DFT results

Crystal, Symmetry, System, Theory, Remark, Result
černýite (Cu2CdSnS4), -, "point defect Sr(Cd), 1 in 4", HISS, -, theoretical energy gap between occupied and unoccupied states 1.544 eV
triclinic GeBiTe3, P-1, "point defect Al(Ge), 1 in 6", HSE06 hybrid DFT, -, theoretical energy gap between occupied and unoccupied states 0.000 eV
Ag2HgGeS3Se, Cm, "Ga substituting for Hg, 1 in 4", MS-PBEl, -, theoretical energy gap between occupied and unoccupied states 0.000 eV
orthorhombic Pb4S3Se, Cmmm, "point defect S(Pb)^{0} (next to 4 S and 2 Se), 32-atom cell", DFT (PBEsol), -, theoretical energy gap between occupied and unoccupied states 0.124 eV
trigonal In2AlAsSb2, P3m1, "point defect Al(Sb)^{0} (site 3 of 4), 36-atom cell", HSE06 hybrid DFT, -, theoretical energy gap between occupied and unoccupied states 0.000 eV
tetragonal LaRhC2, P4_1, "point defect Pd(Rh), 1 in 8", r2SCAN+rVV10, -, theoretical energy gap between occupied and unoccupied states 0.000 eV
trigonal ZrSn3S6Se2, P3m1, "point defect As(S) (site 4 of 6), 1 in 18", rVV10, -, theoretical energy gap between occupied and unoccupied states 0.000 eV
B8 BaO, -, "point defect Lu(Ba), 12.5% Lu", HSE06 hybrid DFT, -, theoretical energy gap between occupied and unoccupied states 0.000 eV
beta-GaS, P63/mmc, "Zn substituting for S, 25% Zn", HSE06 hybrid DFT, -, theoretical energy gap between occupied and unoccupied states 0.000 eV
tetragonal WO3, P4/ncc, "In substituting for W, 1 in 8", M08-HX, -, theoretical energy gap between occupied and unoccupied states 0.000 eV
Ga4NP3, Cm, "Si substituting for P (site 6 of 6), 1 in 12", DFT-LDA, -, theoretical energy gap between occupied and unoccupied states 0.000 eV
TaAs, I41md, "Bi substituting for As, 1 in 18", r2SCAN+rVV10, -, theoretical energy gap between occupied and unoccupied states 0.000 eV
wurtzite BP, P63mc, "Se substituting for B, 1 in 36", SOGGA, -, theoretical energy gap between occupied and unoccupied states 0.000 eV
monoclinic PdSnS4, C2/m, "point defect Br(S) (next to 1 Pd and 2 Sn), 1 in 36", HSE06+D3(BJ), -, theoretical energy gap between occupied and unoccupied states 1.032 eV; net magnetic moment of the simulation cell (spin only) 1 μB; largest atomic spin magnetic moment 0.396 μB
monoclinic Ga4Al3N5P2, Cm, "point defect Si(Ga) (site 3 of 4), 1 in 8", HSE06 hybrid DFT, -, theoretical energy gap between occupied and unoccupied states 0.000 eV
SnGe2Si13, Cm, "neutral Si vacancy (site 3 of 9), 32-atom cell", DFT (PBEsol), -, theoretical energy gap between occupied and unoccupied states 0.000 eV
In2Al4P5As, P3m1, "neutral P vacancy (site 5 of 5), 48-atom cell", HSE06 hybrid DFT, -, theoretical energy gap between occupied and unoccupied states 0.000 eV
orthorhombic MgHfPt2Sb2, Fdd2, "point defect V(Hf)^{0}, 24-atom cell", HSE06 hybrid DFT, -, theoretical energy gap between occupied and unoccupied states 0.000 eV
KCuSe, P63/mmc, "Br substituting for Se, 1 in 8", DFT (PBEsol), -, theoretical energy gap between occupied and unoccupied states 0.000 eV
hexagonal Ta3VN4, P-6m2, "point defect Va(V)^{0}, 32-atom cell", HSE06 hybrid DFT, "doubtful: the moment doesn't fit the electron count, so bands are partly filled on this k-mesh", theoretical energy gap between occupied and unoccupied states 0.000 eV; net magnetic moment of the simulation cell (spin only) 2 μB; largest atomic spin magnetic moment 0.782 μB
monoclinic RbAg3S2, C2/m, "point defect I(S) (site 2 of 2), 1 in 12", LDA (VWN), -, theoretical energy gap between occupied and unoccupied states 0.000 eV
orthorhombic Si3Ge2Sn, Pmm2, "point defect Bi(Sn) (site 1 of 2), 1 in 4", r2SCAN+SOC, -, theoretical energy gap between occupied and unoccupied states 0.000 eV
triclinic CuNb2O6, P-1, "point defect Au(Cu), 1 in 4", HSE06 hybrid DFT, not the ground state, theoretical energy gap between occupied and unoccupied states 2.001 eV; net magnetic moment of the simulation cell (spin only) 2 μB; largest atomic spin magnetic moment 0.774 μB
monoclinic Ga6AlSb7, Cm, "point defect V(Sb)^{0} (site 2 of 7), 42-atom cell", SG4, -, theoretical energy gap between occupied and unoccupied states 0.000 eV
Rb2CrH5, P4/mmm, "Co substituting for Cr, 1 in 4", rev-vdW-DF2, not the ground state, theoretical energy gap between occupied and unoccupied states 0.288 eV
In5AlP5Sb, P3m1, "Ge substituting for P (site 2 of 5), 1 in 15", r2SCAN+D3(BJ), "doubtful: the moment doesn't fit the electron count, so bands are partly filled on this k-mesh", theoretical energy gap between occupied and unoccupied states 0.000 eV
hexagonal Hg, P6_3/mmc, "point defect Cd(Hg) (site 1 of 2), 6.25% Cd", DFT-LDA, -, theoretical energy gap between occupied and unoccupied states 0.000 eV
monoclinic HfSe3, P2_1/m, "point defect Mg(Se) (site 3 of 3), 1 in 24", DFT-LDA, "doubtful: a missing or small moment may come from starting with too little spin, or none", theoretical energy gap between occupied and unoccupied states 0.000 eV
SnSiGe2, Pmc21, "neutral Si-on-Ge antisite (site 2 of 2), 32-atom cell", r2SCAN meta-GGA, -, theoretical energy gap between occupied and unoccupied states 0.117 eV
cubic ZrAuIn, F-43m, "point defect Cd(In), 1 in 8", RS-DDH, -, theoretical energy gap between occupied and unoccupied states 0.000 eV
Ta3N5, Cmcm, "Re substituting for Ta (site 2 of 2), 1 in 18", PBE0, -, theoretical energy gap between occupied and unoccupied states 1.818 eV; net magnetic moment of the simulation cell (spin only) 2 μB; largest atomic spin magnetic moment 0.981 μB
chalcopyrite AgInTe2, -, "point defect Re(Ag), 1 in 10", optB88-vdW, -, theoretical energy gap between occupied and unoccupied states 0.000 eV